r2SCAN+rVV10 run on HfS8Sn4Ta3 (P63/mmc) finished: crystallographic density Dx = 7.15 g/cm3, decomposition energy (negative if stable) = 60 meV atom⁻¹, atomisation energy per atom = 5.40 eV atom⁻¹, DOS(EF) = 0.36 per eV per atom
DFT-r2SCAN run on GeK3 (P1) finished: V/N = 58.4 Å³ per atom
DFT-r2SCAN run on MgMo2O6 (P42/mnm) finished: crystallographic density Dx = 5.29 g/cm3, decomposition energy (negative if stable) = 55 meV atom⁻¹, atomisation energy per atom = 5.64 eV atom⁻¹
DFT-r2SCAN run on AlC3Y3 (Pnma), (100)-oriented surface finished: vacuum work function = 2.89 eV
r2SCAN+rVV10 run on AlAuTe2 (Ibam) finished: G-modulus = 15 GPa, elastic modulus (E) = 37 GPa
DFT-r2SCAN run on N2RbW (Fd-3m) finished: formation enthalpy = -0.55 eV atom⁻¹
DFT-r2SCAN run on AlCo3Fe2NiSi (R3m) finished: V/N = 11.3 Å³ per atom
DFT-r2SCAN run on FInNbO2 (P4/mmm) finished: transport spin polarization (negative if minority spins dominate) = 0.00 %, minimum plasma frequency over all directions = 0.11 eV, largest plasma energy ħω_p along any direction = 4.23 eV, ρ0λ = 27.6 10⁻¹⁶ Ω m², ρ0λ along the optimal transport axis = 18.4 10⁻¹⁶ Ω m², square root of the Fermi-surface average of v_F² = 6.69 10⁵ m/s
HSE06+D3 run on GaS (R-3m) finished: net magnetic moment μ = 0.00 μB per atom
DFT-r2SCAN run on Sr3La2O6 (C2/m), (131) surface finished: surface energy per unit area = 0.57 J/m²
the Boltzmann equation for a metal (r2SCAN, scaled by Ziman's formula, with PBEsol's spin-orbit correction) run on CdHf2N (P63/mmc), spin-orbit: if heavy finished: phonon-limited resistivity at 77 K from the Ziman formula (r2SCAN, including any spin-orbit correction) = 4.09 micro-ohm cm
DFT-r2SCAN run on RhInP (F-43m) finished: crystallographic density Dx = 7.57 g/cm3, decomposition energy (negative if stable) = 376 meV atom⁻¹, atomisation energy per atom = 3.98 eV atom⁻¹, DOS(EF) = 0.45 per eV per atom
DFT-r2SCAN run on Ba2C3FLi (P4/mbm) finished: V/N = 17.3 Å³ per atom
DFT-r2SCAN run on CdOZr3 (Cmcm) finished: net magnetic moment μ = 0.00 μB per atom
DFT-r2SCAN run on N4OsTc7 (P-3m1) finished: formation enthalpy = -0.15 eV atom⁻¹
r2SCAN, for the best-conducting or the mean polarisation run on Ca3NdO4 (Pm-3m) finished: photon energy for an interband contribution of 1 to the imaginary permittivity (light polarized along the best-conducting direction or polarization-averaged) = 1.17 eV, lowest plasmon energy for the electric field along the most conductive direction or averaged over directions = 2.30 eV